formula & space group & system & method & remark & result \\
\hline
Si dangling bond back-bonded to three Si atoms near the HfSiO$_4$/Si(001) interface & - & 0.5 Å into the Si from interface 2, the lower (001) face of Si against HfSiO4, total charge 0, reaction: Si• + H2O → Si-OH + H & RPBE & one path at one site in one model; the released atom ends up bonded, not free; an end point may not be fully relaxed; more than one step, with one saddle converged; the path dips below its end; not checked against measurements & back-reaction barrier, E$_b$,rev 1.04 eV \\
aqueous cleavage of the Zn-O bond of Zn(OH)(H2O)2-OZn(OH)(H2O)2 (a cluster model of an oxide of In, Ga, Zn or Sn, such as IGZO or ITO) by HO2⁻ (keeping its O-O bond) & - & 3 extra explicit H2O, [etchant] = 1 M, incoming ligand coordinates to the metal first & LC-ωPBE-D3(BJ)/SMD//B3LYP-D4 & this method missed its lab check; the change with temperature is unreliable; the metal has fewer neighbors than in many solids, so may react far more easily than its film; the metal may hold too few waters; ωB97M-V's barriers on metals are below measured ones; forms with a further bridge, which can be much lower, were left out & base-10 logarithm of the per-bond Eyring rate in s⁻¹ at 80 °C and an etchant concentration of 1 mol L⁻¹ 8.4 \\
monoclinic zirconia & - & Ga–C defect pair (Ga$_{Zr}$–C$_{O}$), defect charge +2, O site with CN = 3, C1 point symmetry & PBEsol at r2SCAN's lattice & - & average C–O bond length over 2 bonds to the defect C 1.334 Å \\
wurtzite AlN & P63mc & Ga on Al's site next to a vacancy of N, charge +2, spin 1/2, about Cs symmetry, nucleus: Al with 3 N at 1.82 Å, 3.63 Å from the atom with the most spin & r2SCAN on HSE06 geometries & - & ²⁷Al nuclear quadrupole coupling constant (NQCC) 27.0 MHz; Voronoi spin population of the atom 0.058 electrons \\
bare Re(0001) substrate & - & ordered monolayer of the phosphonic acid C6H7O3P (R-PO(OH)2 → RPO3H* + ½ H2, R = phenyl), molecular coverage 5.08 nm⁻², 2 per periodic cell & r2SCAN+rVV10 on rev-vdW-DF2 geometries & this kind of calculation missed its lab check; such changes were mostly too negative & WF shift vs. uncoated substrate -2.82 eV \\
non-crystalline In–Ga–Zn oxide with [In]:[Ga]:[Zn] = 1:3:2 & - & Zn atom (neighbours O at 1.90, 1.95, 1.96 and 2.05 Å; nearest metal Ga at 2.79 Å; 2.31 Å from the defect) at an O vacancy (charge +2; the missing O was bonded to 1 In, 2 Ga and 1 Zn; nearest metals In at 2.1 Å, Zn at 2.3 Å, Ga at 2.4 Å, Ga at 2.4 Å and In at 2.8 Å) & r2SCAN meta-GGA & not checked against measurements; a learned potential made the glass; without the cell's charged background, about 0.2 eV higher per unit of positive charge; with the core hole its sign may differ & initial-state Zn 1s core-level binding energy shift relative to the Zn average in the defect-free film 0.30 eV; Zn 1s binding energy shift without final-state effects, relative to the same atom in the absence of the defect 0.53 eV \\
β-Ga2O3 & C2/m & Fe on Ga's site next to Zn on Ga's site, charge +1, spin 3/2, on the Ga site with 4 O at a mean 1.84 Å and the Ga site with 6 O at a mean 2.00 Å, about C1 symmetry, nucleus: Ga with 6 O at 1.91 to 2.11 Å, 3.09 Å from the atom with the most spin & HSE06 hybrid DFT & the ground state is unsure & ⁶⁹Ga quadrupolar coupling constant C$_Q$ 20.0 MHz; electric field gradient asymmetry parameter 0.78; Voronoi spin population of the atom 0.003 electrons; atomic s spin population ρ$_s$ (PAW sphere) 0.002 electrons; site-projected net spin of p character (PAW sphere) 0.002 electrons \\
reaction Cu(P(CH3)3)(acac)* → Cu(acac)* + P(CH3)3* on Al-terminated θ-CuAl2(001) precovered with 2.7 CH3CH(CH2)CH3 per nm² & - & 1.83 nm² cell, acac: acetylacetonate & harmonic transition-state theory on rev-vdW-DF2 & this method missed its lab check on clean surfaces' barriers; the saddle has no imaginary mode on a rigid slab; the surface itself rearranges; the search may have missed a lower arrangement of the layer; may be too fast, as any rise to the separated fragments isn't counted; further bonds break past the saddle & log10 of the reactive sticking coefficient at 300 °C, neglecting site blocking by the layer 0.0 \\